Computed values

## triclinic C12H24Cl2N4NiO18Sr2 (No. 2)
r²SCAN+U+rVV10 results
nearest neighbours (Sr–O): 2.58 Å

## Ti3Rh4Au (P4/mmm)
r²SCAN results
nearest neighbours (Ti–Rh): 2.59 Å
nearest neighbours (Rh–Au): 2.80 Å